| crystal | symmetry | functional | frequency of the lowest Γ-point optical mode (negative values denote imaginary frequencies) [cm^-1] |
|---|---|---|---|
| Ba2PdLi | R3m | DFT (PBEsol) | 46.17 |